{"formula": "KAsS2", "sg": "C2/c", "xc": "r²SCAN", "theoretical lowest direct bandgap [eV]": 2.14}
{"formula": "RaCaPb2F8", "sg": "I-4m2", "xc": "HSE06", "theoretical lowest direct bandgap [eV]": 6.08}